Calculated properties

SrAu2 (P6/mmm), wavelength: 633, thickness: 10
functional: DFT (PBEsol)
CIE b*: 21
C* (CIE L*C*h): 23
flat-surface solar absorptance: 45 %
daylight transmittance at a film thickness of 10 nm: 49 %
width of the hyperbolic energy window: 0.18 eV
polarization contrast in reflectance at 633 nm: 48 points

CaP (Fm-3m), wavelength: 800, thickness: 10
functional: DFT (PBEsol)
CIE b*: 58
C* (CIE L*C*h): 63
flat-surface solar absorptance: 45 %
daylight transmittance at a film thickness of 10 nm: 82 %
width of the hyperbolic energy window: 0.00 eV
polarization contrast in reflectance at 800 nm: 0 points

Ba2BiPtO6 (Fm-3m), wavelength: 633, thickness: 200
functional: DFT (PBEsol)
CIE b*: 1
C* (CIE L*C*h): 1
flat-surface solar absorptance: 67 %
daylight transmittance at a film thickness of 200 nm: 0.0 %
width of the hyperbolic energy window: 0.00 eV
polarization contrast in reflectance at 633 nm: 0 points

LuThRh6 (Fm-3m), wavelength: 633, thickness: 10
functional: DFT (PBEsol)
CIE b*: 30
C* (CIE L*C*h): 30
flat-surface solar absorptance: 32 %
daylight transmittance at a film thickness of 10 nm: 30 %
width of the hyperbolic energy window: 0.00 eV
polarization contrast in reflectance at 633 nm: 0 points

Sr4NiPt (R-3m), wavelength: 633, thickness: 10
functional: DFT (PBEsol)
CIE b*: 9
C* (CIE L*C*h): 9
flat-surface solar absorptance: 48 %
daylight transmittance at a film thickness of 10 nm: 45 %
width of the hyperbolic energy window: 0.00 eV
polarization contrast in reflectance at 633 nm: 5 points

Sr2Mg14Ga3 (R-3m), wavelength: 350, thickness: 10
functional: DFT (PBEsol)
CIE b*: 0.00
C* (CIE L*C*h): 0.00
flat-surface solar absorptance: 21 %
daylight transmittance at a film thickness of 10 nm: 22 %
width of the hyperbolic energy window: 0.00 eV
polarization contrast in reflectance at 350 nm: 1 points

Hf4CN3 (R-3m), wavelength: 800, thickness: 10
functional: DFT (PBEsol)
CIE b*: 46
C* (CIE L*C*h): 46
flat-surface solar absorptance: 23 %
daylight transmittance at a film thickness of 10 nm: 71 %
width of the hyperbolic energy window: 0.00 eV
polarization contrast in reflectance at 800 nm: 2 points

CsRhPd2Sb2 (P-3m1), wavelength: 633, thickness: 10
functional: DFT (PBEsol)
CIE b*: 6
C* (CIE L*C*h): 11
flat-surface solar absorptance: 49 %
daylight transmittance at a film thickness of 10 nm: 51 %
width of the hyperbolic energy window: 0.84 eV
polarization contrast in reflectance at 633 nm: 26 points

Li2Cd2Zn (R-3m), wavelength: 250, thickness: 10
functional: DFT (PBEsol)
CIE b*: 3
C* (CIE L*C*h): 4
flat-surface solar absorptance: 29 %
daylight transmittance at a film thickness of 10 nm: 30 %
width of the hyperbolic energy window: 0.00 eV
polarization contrast in reflectance at 250 nm: 3 points

LiGaAl (Cmmm), wavelength: 250, thickness: 10
functional: DFT (PBEsol)
CIE b*: -1
C* (CIE L*C*h): 2
flat-surface solar absorptance: 21 %
daylight transmittance at a film thickness of 10 nm: 13 %
width of the hyperbolic energy window: 0.00 eV
polarization contrast in reflectance at 250 nm: 8 points

K3RhAs (P4/nmm), wavelength: 633, thickness: 10
functional: DFT (PBEsol)
CIE b*: 4
C* (CIE L*C*h): 6
flat-surface solar absorptance: 48 %
daylight transmittance at a film thickness of 10 nm: 65 %
width of the hyperbolic energy window: 0.00 eV
polarization contrast in reflectance at 633 nm: 14 points

KSrNi2N2 (Pmmm), wavelength: 633, thickness: 10
functional: r²SCAN+rVV10
CIE b*: 0.00
C* (CIE L*C*h): 0.00
flat-surface solar absorptance: 58 %
VLT of a 10 nm film: 83 %
width of the hyperbolic energy window: 2.78 eV

ScRuB2 (Pnma), wavelength: 633, thickness: 10
functional: r2SCAN meta-GGA
CIE b*: 5
C* (CIE L*C*h): 5
flat-surface solar absorptance: 48 %
daylight transmittance at a film thickness of 10 nm: 23 %
width of the hyperbolic energy window: 0.00 eV
polarization contrast in reflectance at 633 nm: 13 points

PtCu4Zn2 (Immm), wavelength: 800, thickness: 10
functional: DFT (PBEsol)
CIE b*: 8
C* (CIE L*C*h): 8
flat-surface solar absorptance: 25 %
daylight transmittance at a film thickness of 10 nm: 36 %
width of the hyperbolic energy window: 0.00 eV
polarization contrast in reflectance at 800 nm: 10 points

W2ReOs4BeB2 (P4/mbm), wavelength: 633, thickness: 10
functional: r2SCAN meta-GGA
CIE b*: 4
C* (CIE L*C*h): 4
flat-surface solar absorptance: 41 %
daylight transmittance at a film thickness of 10 nm: 19 %
width of the hyperbolic energy window: 0.00 eV
polarization contrast in reflectance at 633 nm: 5 points

InHfS2 (R-3m), wavelength: 633, thickness: 10
functional: DFT (PBEsol)
CIE b*: -9
C* (CIE L*C*h): 13
flat-surface solar absorptance: 51 %
daylight transmittance at a film thickness of 10 nm: 39 %
width of the hyperbolic energy window: 0.65 eV
polarization contrast in reflectance at 633 nm: 27 points